First-principles data

The reaction H* + H* → H2(g) (recombinative desorption) at facing atoms of two dimer rows (Ge-H and Ge-H) on H-terminated Ge(001)-(2×1) (2.56 nm² cell) was studied in rev-vdW-DF2//r²SCAN+rVV10 (remark: not checked against measurements), where its reaction energy (to the separated products) equals 1.46 eV, its reaction energy (to the adsorbed products, before desorption) equals 1.39 eV and its desorption energy of the gaseous product equals 0.07 eV.

A surface Ir atom (bonded to 9 Ir, and to C and Ru of the adsorbate; 0.2 Å above the adsorbate-free surface's top heavy atom) beside intact adsorbed RuCp2 on adsorbate-free Ir(111) (coverage 0.98 per nm²) was studied in PBEsol ΔSCF on r²SCAN+rVV10 geometries (remark: its lab check passed, but had no case like this; partly dissociated, with a bond stretched by over 18%; at best metastable, as a reacted form is lower), where its core-level Ir 4f7/2 binding energy (from the Fermi level, calibrated to one measured line) equals 60.44 eV and its core-level Ir 4f7/2 binding-energy shift (relative to the substrate's own line) equals -0.37 eV.

The removal of one surface atom as CoCl3(g) on cobalt (0001) surface, bare before adsorption, with 6.3 × 10¹⁴ Cl atoms/cm² adsorbed (0.63 nm² cell) was studied in rev-vdW-DF2//r²SCAN+rVV10 (remark: not checked against measurements; an upper bound; its electronic state is in doubt), where its removal energy (at the easiest site found, with any ligands taken from the surface) equals 6.81 eV.

One impact of a neutral 25 eV Ar atom on bare MgO(100) surface (incident along the normal, aimed at a point 0.1 Å from the highest Mg atom, on a line that passes 0.10 Å from Mg at the top and 0.09 Å from O 2.1 Å below the top, slab at 0 K) was studied in r²SCAN molecular dynamics (remark: one trajectory, not a mean), where its greatest depth of the Ar (below the host's highest atom, negative above it) equals -0.96 Å, its closest approach of the projectile to any Mg atom equals 1.51 Å and its closest approach of the projectile to any O atom equals 2.32 Å.